Calculated properties

We ran HSE06 hybrid DFT on Cs2AuH5 (space group I4mm) and found that its calculated energy gap is 2.33 eV.
We ran HSE06 hybrid DFT on Mg2CdHg4S7 (space group R3m) and found that its calculated energy gap is 1.10 eV.
When Au4MnCu (space group P2/m) is calculated with GGA-PBEsol, the calculated energy gap is 0.00 eV.
When SrIn2PbCl6 (space group R3) is calculated with DD-r2SCANH, the calculated energy gap is 5.24 eV.
We ran optPBE-vdW on Mn2AlSi (space group P4/mmm) and found that its calculated energy gap is 0.00 eV.
We ran GGA-PBEsol on Mg2HgZn3S6 (space group P3m1) and found that its calculated energy gap is 1.04 eV.
When Mo2WAl (space group Fm-3m) (on the lattice of Ti2WAl) is calculated with HSE06 hybrid DFT, the calculated energy gap is 0.00 eV.
We ran r2SCAN meta-GGA on Cs2ZnGeTe4 (space group I-42m) (at the lattice parameters of Cs2ZnSnTe4) and found that its calculated energy gap is 1.03 eV.
Experiment gives HgO (Pnma) a band gap of 2.21 eV (300 K). When orthorhombic HgO is calculated with B3PW91, the calculated energy gap is 2.75 eV.
When MoRu3Si4 (space group R3) is calculated with GGA-PBEsol, the calculated energy gap is 0.00 eV.
When ordered Mg0.75Zn0.25O (space group Pmmm) (uniaxial [010] strain of -3%, laterally clamped) is calculated with DFT-LDA, the calculated energy gap is 3.30 eV.
We ran HSE12 on Rh3Zn (space group P4/mmm) and found that its calculated energy gap is 0.00 eV.